1. Si0.5Ge0.5(100)-(2×1), with one H on each dimer atom, after replacing 6.5 H per nm² by F, 1.23 nm² cell: r2SCAN+rVV10 (remark: a rebuilt layer, which a real surface needn't reach; one random arrangement of the alloy) avg. Bader partial charge prior to modification, surface Si binding 1 added F 0.60 e, ⟨q_Bader⟩ after modification, surface Si coordinated by 1 added F 0.97 e, average length of intact back bonds to Ge and Si before modification, for surface Si that bonds to 1 added F 2.387 Å, mean back-bond length after the modification step for surface silicon bearing 1 added F (intact bonds to germanium and silicon only) 2.385 Å
2. gas-phase abstraction MoH2Cp2 + Cl → MoHCp2 + HCl: collision theory for hard spheres 5 Å across (remark: not checked against measurements; no saddle was found, and the real rate may be far lower) upper bound on log10 k_HPL at 100 °C (k in cm³/molecule/s) -9.4, upper bound on log10 k_HPL at 200 °C (k in cm³/molecule/s) -9.3, upper bound on log10 k_HPL at 300 °C (k in cm³/molecule/s) -9.3, upper bound on log10 k_HPL at 400 °C (k in cm³/molecule/s) -9.3
3. gadolinium-doped GaN, hexagonal BN-like polymorph with planarity enforced, 33.3% cation-site doping, relaxed lattice parameters and positions (zero stress), one Ga₃₂Gd₁₆N₄₈ SQS, no configurational averaging: HSE06 on r2SCAN+rVV10 geometries (remark: not checked against measurements) relative energy with respect to the wurtzite phase 278.1 meV per formula unit
4. short-circuited MoSi₂(001)/Hf₀.₅Zr₀.₅O₂(001)/MoSi₂(001) capacitor with a ferroelectric Pca2_1 film and Si-terminated electrodes, 8 cation planes thick, ordered alloy, tetragonal MoSi2 strained to fit the film, abrupt single-domain model, polarization counted from cubic fluorite, polarized from bottom to top, with one O vacancy in the outermost layer at the top interface, one per 53 Å², neutral cell, planes counted from the interface that the polarization points away from: r2SCAN+rVV10 (remark: not checked against measurements) layer-projected DOS at the Fermi energy, cation layer 7 0.0064 per eV per cation, layer-projected DOS at the Fermi energy, cation layer 8 0.064 per eV per cation